Computed values

| Crystal | Symmetry | Method | Result |
|---|---|---|---|
| Ba3NSe | C2/c | r²SCAN+rVV10 | Ba 5d contribution to N(EF) in states per eV per Ba atom 0.037; N 2p contribution to N(EF) in states per eV per N atom 0.006; Se 4p contribution to N(EF) in states per eV per Se atom 0.008 |
| intermetallic Ce2Zn5Sn | Cmcm | r²SCAN | Ce 5d contribution to N(EF) in states per eV per Ce atom 0.73; Ce 4f contribution to N(EF) in states per eV per Ce atom 0.98; Zn 3d contribution to N(EF) in states per eV per Zn atom 0.008; Sn 5s contribution to N(EF) in states per eV per Sn atom 0.009; Sn 5p contribution to N(EF) in states per eV per Sn atom 0.17 |
| intermetallic SrLa2Ir | R3m | r²SCAN | Sr 4d contribution to N(EF) in states per eV per Sr atom 0.79; La 5d contribution to N(EF) in states per eV per La atom 0.71; La 4f contribution to N(EF) in states per eV per La atom 0.058; Ir 5d contribution to N(EF) in states per eV per Ir atom 0.076 |
| YRh5P2 | Immm | r²SCAN | Y 4d contribution to N(EF) in states per eV per Y atom 0.54; Rh 4d contribution to N(EF) in states per eV per Rh atom 0.59; P 3p contribution to N(EF) in states per eV per P atom 0.22 |
| Sc6Ge2SeS3 | C2/m | r²SCAN | Sc 3d contribution to N(EF) in states per eV per Sc atom 0.49; Ge 4s contribution to N(EF) in states per eV per Ge atom 0.002; Ge 4p contribution to N(EF) in states per eV per Ge atom 0.11; Se 4p contribution to N(EF) in states per eV per Se atom 0.063; S 3p contribution to N(EF) in states per eV per S atom 0.045 |
| intermetallic HfTaMoIr | F-43m | r²SCAN | Hf 5d contribution to N(EF) in states per eV per Hf atom 0.14; Ta 5d contribution to N(EF) in states per eV per Ta atom 0.16; Mo 4d contribution to N(EF) in states per eV per Mo atom 0.19; Ir 5d contribution to N(EF) in states per eV per Ir atom 0.082 |
| intermetallic Pd2PtGa2 | Cmc2_1 | r²SCAN | Pd 4d contribution to N(EF) in states per eV per Pd atom 0.23; Pt 5d contribution to N(EF) in states per eV per Pt atom 0.24; Ga 4s contribution to N(EF) in states per eV per Ga atom 0.073; Ga 4p contribution to N(EF) in states per eV per Ga atom 0.29 |
| magnesium rhodium platinum silicide (Mg2RhPt3Si4) | P-4m2 | r²SCAN | Rh 4d contribution to N(EF) in states per eV per Rh atom 0.36; Pt 5d contribution to N(EF) in states per eV per Pt atom 0.20; Si 3p contribution to N(EF) in states per eV per Si atom 0.37 |
| intermetallic Sr2Pd3ZnGa4 | P-4m2 | r²SCAN | Sr 4d contribution to N(EF) in states per eV per Sr atom 0.47; Pd 4d contribution to N(EF) in states per eV per Pd atom 0.22; Zn 3d contribution to N(EF) in states per eV per Zn atom 0.014; Ga 4s contribution to N(EF) in states per eV per Ga atom 0.057; Ga 4p contribution to N(EF) in states per eV per Ga atom 0.59 |
| YMgAlGe2 | P3m1 | r²SCAN | Y 4d contribution to N(EF) in states per eV per Y atom 0.25; Al 3p contribution to N(EF) in states per eV per Al atom 0.052; Ge 4s contribution to N(EF) in states per eV per Ge atom 0.011; Ge 4p contribution to N(EF) in states per eV per Ge atom 0.10 |
| Cs2Pu3Se6 | C2/m | r²SCAN+rVV10 | Pu 6d contribution to N(EF) in states per eV per Pu atom 0.046; Pu 5f contribution to N(EF) in states per eV per Pu atom 2.34; Se 4p contribution to N(EF) in states per eV per Se atom 0.068 |
| Sc4SiPSe2 | P2/m | r²SCAN | Sc 3d contribution to N(EF) in states per eV per Sc atom 0.42; Si 3p contribution to N(EF) in states per eV per Si atom 0.085; P 3p contribution to N(EF) in states per eV per P atom 0.045; Se 4p contribution to N(EF) in states per eV per Se atom 0.050 |
| intermetallic AgIn6Sn2 | C2/m | r²SCAN | Ag 4d contribution to N(EF) in states per eV per Ag atom 0.045; In 5s contribution to N(EF) in states per eV per In atom 0.13; In 5p contribution to N(EF) in states per eV per In atom 0.31; Sn 5s contribution to N(EF) in states per eV per Sn atom 0.073; Sn 5p contribution to N(EF) in states per eV per Sn atom 0.44 |
| intermetallic Nb6FeSn | Pm-3 | r²SCAN | Nb 4d contribution to N(EF) in states per eV per Nb atom 1.03; Fe 3d contribution to N(EF) in states per eV per Fe atom 0.53; Sn 5s contribution to N(EF) in states per eV per Sn atom 0.033; Sn 5p contribution to N(EF) in states per eV per Sn atom 0.22 |
| intermetallic Fe3Ni12Ru | P4/mmm | r²SCAN | Fe 3d contribution to N(EF) in states per eV per Fe atom 0.31; Ni 3d contribution to N(EF) in states per eV per Ni atom 0.67; Ru 4d contribution to N(EF) in states per eV per Ru atom 0.65 |
| intermetallic ZrNiAl5 | P4/mmm | r²SCAN | Zr 4d contribution to N(EF) in states per eV per Zr atom 0.61; Ni 3d contribution to N(EF) in states per eV per Ni atom 0.26; Al 3p contribution to N(EF) in states per eV per Al atom 0.19 |
| intermetallic MgAg9Zn2 | P4/mmm | r²SCAN | Ag 4d contribution to N(EF) in states per eV per Ag atom 0.042; Zn 3d contribution to N(EF) in states per eV per Zn atom 0.004 |
| intermetallic CaMg5Sn2 | Immm | r²SCAN | Ca 3d contribution to N(EF) in states per eV per Ca atom 0.33; Sn 5s contribution to N(EF) in states per eV per Sn atom 0.038; Sn 5p contribution to N(EF) in states per eV per Sn atom 0.36 |
| intermetallic SrLaNi2 | Amm2 | r²SCAN | Sr 4d contribution to N(EF) in states per eV per Sr atom 0.58; La 5d contribution to N(EF) in states per eV per La atom 0.98; La 4f contribution to N(EF) in states per eV per La atom 0.083; Ni 3d contribution to N(EF) in states per eV per Ni atom 0.52 |
| cobalt manganese sulfide (Co2MnS4) | Imma | r²SCAN | Co 3d contribution to N(EF) in states per eV per Co atom 0.51; Mn 3d contribution to N(EF) in states per eV per Mn atom 0.28; S 3p contribution to N(EF) in states per eV per S atom 0.12 |
| Sc4Pt2CuZn | R-3m | r²SCAN | Sc 3d contribution to N(EF) in states per eV per Sc atom 0.63; Pt 5d contribution to N(EF) in states per eV per Pt atom 0.21; Cu 3d contribution to N(EF) in states per eV per Cu atom 0.12; Zn 3d contribution to N(EF) in states per eV per Zn atom 0.012 |
| La2Pd3AgSi4 | P-4m2 | r²SCAN | La 5d contribution to N(EF) in states per eV per La atom 0.59; La 4f contribution to N(EF) in states per eV per La atom 0.083; Pd 4d contribution to N(EF) in states per eV per Pd atom 0.20; Ag 4d contribution to N(EF) in states per eV per Ag atom 0.090; Si 3p contribution to N(EF) in states per eV per Si atom 0.37 |
| calcium nickel arsenide (CaNiAs) | P-6m2 | r²SCAN | Ca 3d contribution to N(EF) in states per eV per Ca atom 0.22; Ni 3d contribution to N(EF) in states per eV per Ni atom 0.84; As 4s contribution to N(EF) in states per eV per As atom 0.018; As 4p contribution to N(EF) in states per eV per As atom 0.50 |
| intermetallic Sr2Ga2Al | C2/m | r²SCAN | Sr 4d contribution to N(EF) in states per eV per Sr atom 0.43; Ga 4s contribution to N(EF) in states per eV per Ga atom 0.016; Ga 4p contribution to N(EF) in states per eV per Ga atom 0.48; Al 3p contribution to N(EF) in states per eV per Al atom 0.45 |